DFT results

We ran r²SCAN on ordered Cd0.5Zn0.5Se (#115) (+2% biaxial strain parallel to (001)) and found that its volume is 26.0 Å³/atom.